First-principles data

monoclinic AlB5P5As (space group Pm) by r2SCAN meta-GGA => atomic volume 13 A^3/atom
triclinic Cr2MnSe4 (space group P-1) by PBEsol+DMFT => maximum dynamically screened moment of a d shell in the paramagnetic state 4.550 μB, maximum instantaneous local moment of a d shell 4.605 μB
tetragonal HfZnAg2Te4 (space group I-4) by rev-vdW-DF2 (remark: doubtful: it includes the strain energy of another functional's geometry) => formation enthalpy -0.3 eV per atom
rhombohedral FeLaO3, -2% uniaxial strain along [0001] by PBEsol+DMFT => maximum dynamically screened moment of a d shell in the paramagnetic state 4.631 μB, maximum instantaneous local moment of a d shell 4.665 μB
cubic BiRhNb (space group F-43m) by r2SCAN meta-GGA (remark: doubtful) => D(E) averaged from about 0.4 eV below to about 0.4 eV above E_F 0.823 states/eV per atom
Cu2AlGaCl8 (space group C2) by HSE06 hybrid DFT => calculated energy band gap 4.1 eV
1T-VTe2 (space group P-3m1), -4.5% biaxial strain in the (0001) plane by r2SCAN+rVV10 => magnetization M 0.5 Bohr magnetons per atom
tetragonal CdBeSi2P4 (space group I-4), on the lattice of BeZnSi2P4 by HSE06 hybrid DFT => calculated energy band gap 1.9 eV
monoclinic ordered Hf0.5Zr0.5Si2C3 (space group Cm) by DFT-LDA => hole effective mass (harmonic mean over directions) 0.879 m_0
trigonal Nb4Ta2C3 (space group P-3m1) by BLYP (remark: doubtful: it includes the strain energy of another functional's geometry) => formation enthalpy -0.6 eV per atom
tetragonal AlCaSb (space group I4/mmm) by MS-PBEl => atomic volume 26 A^3/atom
NiAu2 (space group I4/mmm) by PET-OMat-S (machine-learned potential) => Hill-averaged shear modulus G_H 31.04 GPa, polycrystalline Young's modulus (Hill) 87.09 GPa, C11 174.9 GPa, C12 132.7 GPa, C13 141.9 GPa, C33 164.1 GPa
orthorhombic SnLi2K2Te4 (space group Fmm2) by HISS => calculated energy band gap 2.0 eV
AgHg2BS4 (space group I-4), on the lattice of AgHg2BSe4 by mBJ => calculated energy band gap 0.7 eV
orthorhombic LaCaSi2 (space group Pmc21) by MACE-MPA-0 (machine-learned potential) (remark: without LO-TO splitting) => highest-frequency Γ mode without LO–TO splitting 283 cm-1
orthorhombic GaVTa (space group Imma) by rVV10 => D(E) averaged from about 0.2 eV below to about 0.2 eV above E_F 0.739 states/eV per atom